Simulation summary

Bi1 In1 Sn1 (space group No. 215) was studied in HISS, where its computed band gap equals 0.00 eV.
Within HSE06+D3, F6 Mg3 S2 Si1 (space group No. 164) is found to have a density of 2.934 g/cm3, a mean NN distance of 1.964 Å, a cell parameter a of 6.644 Å, a unit-cell edge length c of 4.132 Å and a mean distance between the magnesium site and the 2 closest atoms of 2.322 Å.
Ag3 Pt2 (space group No. 139) was studied in MACE-MPA-0 (machine-learned potential), where its formation energy per atom equals 0.02 eV atom⁻¹.
As1 Ge2 P1 Rb2 (space group No. 156) was studied in DFT-PBEsol, where its average volume per atom equals 27.3 A^3/atom.
Within DFT-PBEsol, Al1 Hg1 Zr2 (space group No. 123) is found to have a density of 8.701 g/cm3, a mean NN distance of 2.962 Å, a cell parameter a of 3.028 Å, a unit-cell edge length c of 8.536 Å and a mean distance between the mercury site and the 12 closest atoms of 3.081 Å.
O2 Te1 U2 (space group No. 139) was studied in PBEsol+SOC, where its magnetic moment equals 1.02 μB/atom.
Within HSE06+D3, C6H4F8N2O6 (space group No. 2) is found to have a computed direct band gap of 6.386 eV.
Within SCAN, orthorhombic cesium lead bromide (space group No. 62) is found to have a computed band gap of 3.18 eV.
Within PET-OMat-S (machine-learned potential), C3 Ta2 V1 W1 (space group No. 8) is found to have a softest optical mode frequency at q = 0 (negative if unstable) of 132.7 1/cm.
Within EAM (force field), Ag3 Cu2 Pd2 (space group No. 8) (+3% biaxial strain in the (010) plane) is found to have an elastic strain energy of 5.314 meV per atom and a mean biaxial stress (tension positive) of 1.546 GPa.
Within N12, Pb4SnS3Se2 (space group I4/mmm) (+1% uniaxial strain along [110]) is found to have an elastic strain energy of 0.886 meV per atom and a tension-positive uniaxial stress of 1.164 GPa.
Co9 Ta2 Ti1 (space group No. 160) was studied in EAM (force field), where its modulus of rigidity (Hill average) equals 68.24 GPa, its Hill Young's modulus EH equals 183.3 GPa, its second-order elastic constant C11 equals 299.3 GPa, its second-order elastic constant C12 equals 161.6 GPa, its second-order elastic constant C13 equals 129.7 GPa and its second-order elastic constant C33 equals 307.6 GPa.
Li2 O3 Ta1 (space group No. 71) was studied in DFT-PBEsol, where its DOS within ~0.2 eV of EF equals 0.190 states/eV per atom.
Within PET-OMat-S (machine-learned potential), Nb8 Ta1 Zr3 (space group No. 160) (+1% biaxial strain in the (10-10) plane) is found to have an average volume per atom of 20.1 A^3/atom.
Within HSEsol, Pt7Ni (space group Fm-3m) (-3% uniaxial strain along [111], other dimensions held) is found to have a magnetic moment of 0.44 μB/atom.
RuAl2 (space group I4/mmm) (-1% uniaxial strain along [110]) was studied in AM05, where its average volume per atom equals 13.6 A^3/atom.